Simulation summary

r2SCAN gives an B atom dissolved interstitially in amorphous TiN (optimized from starting points in the largest free-volume pockets, avg. over sites) (remark: this method missed its lab check; a learned potential made the glass; some hops don't start from their lowest state; an estimate, as the glass settled further at some sites; single hops understate the barrier to diffusion) a solution energy at the easiest hop's saddle (against bulk B) of 1.68 eV.

PBEsol on r²SCAN geometries predicts that an Sb atom dissolved interstitially in amorphous W₅₀Si₂₀N₃₀ (optimized from starting points in the largest free-volume pockets, avg. over sites) (remark: the same calculation in r2SCAN missed its lab check; a learned potential made the glass; a lower path may be missing; an estimate, as the glass settled further at some sites; other atoms move most in some hops; single hops understate the barrier to diffusion) has a solution energy at the easiest hop's saddle (against bulk Sb) of 2.58 eV.